Computed values

Q: What does LAK on r2SCAN geometries give for an O atom (bonded to 1 In, 1 Ga and 2 Zn; 3.90 Å from the defect) at an O vacancy holding one H (charge -1; as H on metal; the missing O was bonded to 3 Ga; nearest metals Ga at 1.9 Å, Ga at 2.4 Å, Ga at 2.5 Å, Ga at 2.7 Å and Zn at 3.4 Å) in amorphous InGaZnO4 (cooled at 3 K/ps) (remark: such values missed their lab check; a learned potential made the glass; it may ionize in a larger cell; metals trap two of the electrons, and in HSE06 such forms are almost never as stable as charge +1)?
A: The ¹⁷O quadrupolar coupling constant C_Q is -2.42 MHz.